DFT results

CoPtCu intermetallic (P3m1) was studied in PET-OMat-S (machine-learned potential), where its volume per atom equals 13.1 Å³ per atom.